Calculated properties

| formula | symmetry | system | method | remark | d(Ca–F) of the most stretched bond at tensile strain ε = 12.5% [Å] | d(Ca–F) of the most stretched bond at tensile strain ε = 15% [Å] | d(Ca–F) of the most stretched bond at tensile strain ε = 17.5% [Å] | d(Ca–F) of the most stretched bond at tensile strain ε = 20% [Å] | d(Ca–F) of the most stretched bond at tensile strain ε = 22.5% [Å] | d(Ca–F) of the most stretched bond at tensile strain ε = 25% [Å] |
|---|---|---|---|---|---|---|---|---|---|---|
| calcium fluoride | Fm-3m, No. 225 | fluorite structure, uniaxial tension along [110], all other stress components relaxed | DFT-r2SCAN | past the first instability in r2SCAN | 2.527 | 2.568 | 2.610 | 2.652 | 2.696 | 2.741 |